Calculations on an O atom (bonded to 1 In and 2 Zn; to 1 In and 3 Zn without the defect; 3.75 Å from the defect) at an O vacancy holding one H (charge +1; as H on metal; the missing O was bonded to 1 Ga and 2 Zn; nearest metals Zn at 1.9 Å, Zn at 2.1 Å, Ga at 2.1 Å, Zn at 2.8 Å and In at 3.3 Å) in amorphous-phase InGaZnO4 with HSE06 on r2SCAN geometries (remark: such values missed their lab check; a learned potential made the glass; includes a lasting rearrangement of the glass) yield a ¹⁷O C_Q of 4.76 MHz.